Computed values

| Compound | Symmetry | Method | Effective mass of electrons [m₀] |
|---|---|---|---|
| Sr2Bi2O5 | P21/c | PBE | 1.05 |